Calculated properties

## CuSiO3 [Pnma]
DFT-r2SCAN results
mass density: 4.51 g/cm3
formation energy with respect to competing phases: 109 meV atom⁻¹
cohesive energy Ec: 5.43 eV per atom

## Ti3MoN5 [C2/m]
DFT-r2SCAN results
mass density: 5.56 g/cm3
cohesive energy Ec: 6.30 eV per atom
DOS at EF: 0.18 per eV per atom

## Ni2InAlO5 [P21]
r²SCAN+U results
mass density: 5.89 g/cm3
formation energy with respect to competing phases: 38 meV atom⁻¹

## ZnTiN2 [Cm]
DFT-r2SCAN results
mass density: 5.53 g/cm3
cohesive energy Ec: 4.95 eV per atom

## NiPd2F6 [Pbcn]
r²SCAN+U results
mass density: 5.56 g/cm3

## Ti4MnInGa2 [P4/mmm]
DFT-r2SCAN results
mass density: 6.24 g/cm3
formation energy with respect to competing phases: 61 meV atom⁻¹
cohesive energy Ec: 4.10 eV per atom
DOS at EF: 0.67 per eV per atom

## NiMnTe3 [Cm]
r²SCAN+rVV10 results
mass density: 7.01 g/cm3
formation energy with respect to competing phases: 96 meV atom⁻¹
cohesive energy Ec: 3.45 eV per atom
DOS at EF: 0.49 per eV per atom

## Y2TiAl [Immm]
DFT-r2SCAN results
mass density: 4.11 g/cm3
formation energy with respect to competing phases: 76 meV atom⁻¹
cohesive energy Ec: 4.32 eV per atom
DOS at EF: 0.91 per eV per atom

## LaRuSiO5 [C2/c]
r²SCAN+rVV10 results
mass density: 5.96 g/cm3
formation energy with respect to competing phases: 98 meV atom⁻¹
cohesive energy Ec: 6.43 eV per atom

## TaCoRu2 [Fm-3m]
DFT-r2SCAN results
mass density: 12.87 g/cm3
formation energy with respect to competing phases: 145 meV atom⁻¹
cohesive energy Ec: 6.44 eV per atom

## ordered In0.5Al0.5N [Pca21]
DFT-r2SCAN results
mass density: 5.57 g/cm3
cohesive energy Ec: 4.73 eV per atom

## CrRhGe [P-62m]
DFT-r2SCAN results
mass density: 8.49 g/cm3
formation energy with respect to competing phases: -10 meV atom⁻¹
cohesive energy Ec: 4.65 eV per atom
DOS at EF: 0.45 per eV per atom